{"compound": "Ba4Sn2Bi5", "space_group": "P2/m", "method": "AM05", "remark": "doubtful: it includes the strain energy of another functional's geometry", "ΔE_f [eV atom⁻¹]": -0.74}
{"compound": "cesium magnesium cadmium arsenide (CsMg3CdAs3)", "space_group": "Pmm2, orthorhombic", "method": "r²SCAN+D3(BJ)", "average electron effective mass [mₑ]": 0.35}
{"compound": "HfSi5N8", "space_group": "F-43m, cubic", "method": "HSEsol", "calculated band gap E_g [eV]": 4.46}
{"compound": "strontium scandium oxide (Sr3Sc2O7)", "space_group": "I4/mmm, tetragonal", "system": "(001) in-plane biaxial strain of +0.75%", "method": "r2SCAN", "a [Å]": 4.131, "lattice constant c [Å]": 20.72, "crystallographic density D_x [g cm⁻³]": 4.365, "average nearest-neighbor distance [Å]": 2.198, "minimum distance from O to its nearest neighbors [Å]": 2.064, "distance from oxygen to the furthest atom in its first coordination sphere [Å]": 2.089}